First-principles data

## Th2Zn (space group I4/mcm, no. 140)
DFT (r2SCAN) results
crystal density: 10.89 g/cm³
E_hull (compound itself excluded from the hull): -18 meV atom⁻¹
cohesive energy per atom: 4.62 eV/atom
Fermi-level density of states: 0.92 per eV per atom

## V4AlC3 MAX phase (space group P63/mmc)
DFT (r2SCAN) results
crystal density: 5.33 g/cm³
E_hull (compound itself excluded from the hull): 13 meV atom⁻¹
cohesive energy per atom: 6.25 eV/atom
Fermi-level density of states: 0.39 per eV per atom
observed: density = 5.16 g/cm³ (theoretical density from lattice parameters)

## Rb2PbCl6 (space group Fm-3m)
r2SCAN+rVV10 results
crystal density: 3.77 g/cm³
E_hull (compound itself excluded from the hull): -46 meV atom⁻¹
cohesive energy per atom: 3.04 eV/atom

## CdPdCl6 (space group R3, no. 146)
DFT (r2SCAN) results
crystal density: 3.44 g/cm³
E_hull (compound itself excluded from the hull): -36 meV atom⁻¹
cohesive energy per atom: 2.48 eV/atom

## zeta-dimanganese nitride
DFT (r2SCAN) results
crystal density: 6.12 g/cm³
E_hull (compound itself excluded from the hull): 49 meV atom⁻¹
Fermi-level density of states: 0.38 per eV per atom
observed: Mn2N (phase not stated): density = 6.572 g/cm³ (X-ray density)

## SrAu2In (space group Cmcm)
DFT-PBE results
crystal density: 9.94 g/cm³
E_hull (compound itself excluded from the hull): 51 meV atom⁻¹
cohesive energy per atom: 3.08 eV/atom
Fermi-level density of states: 0.52 per eV per atom

## Ba2V5O9 (space group P4/mmm, no. 123)
DFT-PBE results
crystal density: 6.08 g/cm³
E_hull (compound itself excluded from the hull): 32 meV atom⁻¹
cohesive energy per atom: 6.12 eV/atom
Fermi-level density of states: 0.31 per eV per atom

## lanthanum copper oxytelluride (space group P4/nmm, no. 129)
DFT-PBE results
crystal density: 6.94 g/cm³
E_hull (compound itself excluded from the hull): 11 meV atom⁻¹
cohesive energy per atom: 5.20 eV/atom

## KCrO(SO4) (space group C2/c, no. 15)
r2SCAN+U results
crystal density: 3.17 g/cm³
E_hull (compound itself excluded from the hull): 189 meV atom⁻¹

## LaBi (space group Fm-3m)
DFT (r2SCAN) results
crystal density: 7.82 g/cm³
cohesive energy per atom: 4.42 eV/atom
Fermi-level density of states: 0.07 per eV per atom

## Li3SF (space group Pm-3m, no. 221)
DFT (r2SCAN) results
crystal density: 2.10 g/cm³
E_hull (compound itself excluded from the hull): 81 meV atom⁻¹
cohesive energy per atom: 3.81 eV/atom

## RbNa5O3 (space group P3m1, no. 156)
DFT-PBE results
crystal density: 2.60 g/cm³
E_hull (compound itself excluded from the hull): 27 meV atom⁻¹
cohesive energy per atom: 2.85 eV/atom